Computed values

Q: What does a mean-field microkinetic model on rev-vdW-DF2 (worse than guessing on published processes) give for thermal ALD of Mo on Mo(321) from MoCl5, then H2O (doses: 10 Pa for 2 s then 100 Pa for 10 s, with 5 s purges) (remark: this model missed its lab check; every site acts as a step edge in the model; saturation is unsure, as dense layers rebuild the surface; no growth of Mo, with solid MoCl2 favoured; that may be false, as this functional puts deposition too far uphill)?
A: The net Mo GPC at 100 °C is 0.00 atoms/nm², the net Mo GPC at 200 °C is 0.00 atoms/nm² and the net Mo GPC at 300 °C is 0.00 atoms/nm².